Calculated properties

Within r2SCAN+D4+SOC, AgGaSSe in P-6m2 is found to have a DOS near EF (about ±0.2 eV) of 0.398 states/eV per atom.
Within DFT-PBEsol, Ga3AlP4 in Amm2 (-1.5% biaxial strain in the (001) plane) is found to have a lowest q = 0 optical phonon frequency ν_opt (minus sign if imaginary) of 71.31 cm-1, an average ε∞ of 9.975 and an isotropically averaged refractive index n(λ → ∞) of 3.158.
Within SevenNet-0 (machine-learned potential), Nb2CN in Imma is found to have an energy relative to the P4/mmm ordering of -4.411 meV atom⁻¹.
CoNiGeSi in P4mm (+1.5% biaxial strain in the (100) plane) was studied in PET-OMat-S (machine-learned potential), where its atomic volume equals 12.3 Å³ per atom.
NbMo in R-3m was studied in DFT-PBEsol, where its DOS near EF (about ±0.2 eV) equals 0.899 states/eV per atom.
SnGe3 in P3m1 was studied in DFT (LDA), where its atomic volume equals 25.4 Å³ per atom.
Within DFT-PBE, CaCu3Zn2 in Cmmm (-1% biaxial strain in the (010) plane) is found to have a cell length a of 5.204 angstrom, a b-axis length of 9.011 angstrom, a lattice parameter c of 4.090 angstrom, a density of 6.261 g/cm^3, an average nearest-neighbour interatomic distance of 2.607 angstrom and a distance from copper to the closest atom in its first coordination shell of 2.521 angstrom.
Cs3Rb3O2Br2 in Fmmm (+3% biaxial strain in the (001) plane, other dimensions held) was studied in DFT-PBE, where its average nearest-neighbour interatomic distance equals 3.155 angstrom, its distance from bromine to the closest atom in its first coordination shell equals 4.117 angstrom and its maximum distance from Br to its first-shell neighbors equals 4.176 angstrom.
Within LAK, a two-dimensional structure of Pt2ZrTiS8 is found to have a conduction band minimum below the vacuum level of 5.38 eV.
CrMnV2O8 in C2/m (-0.5% biaxial strain in the (001) plane) was studied in DFT-PBE, where its atomic volume equals 12.0 Å³ per atom.
Within DFT-PBEsol, ScGa2AlO6 in R3 (remark: doubtful) is found to have a harmonic average of the effective mass of holes over crystal directions of 2.314 m0.
Ga8SeS7 in P3m1 (at 0.5 GPa) was studied in PBE+D3(BJ), where its calculated band gap Eg equals 1.40 eV.